An inhibitor layer of pyridine (bound by pyridine → C5H4N* + H*) on amorphous MoO3 slab with a surface OH density of 4.1 per nm², modeling the native oxide on molybdenum (grafting density 0.7 molecules/nm², 1.46 nm² simulation cell) was studied in r2SCAN+rVV10 (remark: its electronic state is in doubt; one patch of a glass that a learned potential made; sensitive to the site; some protons have moved; this layer may not form), where its mean length of the C-O bonds to the surface equals 1.29 Å, its mean Bader charge of a molecule's largest adsorbed fragment equals 1.45 e and its change in the cell's dipole moment from the uninhibited surface (positive if its positive end points outward) equals 0.88 e Å. A full inhibitor layer of benzaldehyde (bound by benzaldehyde + H* → C7H7O*) on amorphous SiO2 surface with an OH density of 4.1 nm⁻² (grafting density 3.4 molecules/nm², 1.45 nm² simulation cell) was studied in r2SCAN+rVV10 (remark: one patch of a glass that a learned potential made; the slab has a lower form; this layer may not form), where its mean length of the C-O bonds to the surface equals 1.44 Å, its mean Bader charge of a molecule's largest adsorbed fragment equals 0.59 e and its change in the cell's dipole moment from the uninhibited surface (positive if its positive end points outward) equals 0.95 e Å. Within r2SCAN+rVV10, an inhibitor layer of iodoethane (bound by EtI + H* → C2H5* + HI) on amorphous Al2O3 surface with an OH density of 7.2 nm⁻² (grafting density 0.9 molecules/nm², 1.11 nm² simulation cell) (remark: one patch of a glass that a learned potential made; the slab has a lower form) is found to have a mean length of the C-O bonds to the surface of 1.44 Å, a mean Bader charge of a molecule's largest adsorbed fragment of 0.60 e and a change in the cell's dipole moment from the uninhibited surface (positive if its positive end points outward) of 0.06 e Å. An inhibitor layer of 3-hexyne (bound by hexyne + H* → C6H11*) on amorphous TiO2 surface with an OH density of 4.1 nm⁻² (grafting density 0.7 molecules/nm², 1.46 nm² simulation cell) was studied in r2SCAN+rVV10 (remark: one patch of a glass that a learned potential made; sensitive to the site), where its mean length of the C-O bonds to the surface equals 1.36 Å, its mean Bader charge of a molecule's largest adsorbed fragment equals 0.69 e and its change in the cell's dipole moment from the uninhibited surface (positive if its positive end points outward) equals 0.12 e Å. A full inhibitor layer of butanal (bound by butanal + H* → C4H9O*) on β-Si3N4(0001) with 6.0 OH and 6.0 NH per nm² (1.50 nm² cell, 6.0 molecules per nm²) was studied in r2SCAN+rVV10 (remark: the slab has a lower form; this layer may not form), where its mean length of the C-O bonds to the surface equals 1.44 Å, its mean Bader charge of a molecule's largest adsorbed fragment equals 0.57 e and its change in the cell's dipole moment from the uninhibited surface (positive if its positive end points outward) equals 1.14 e Å.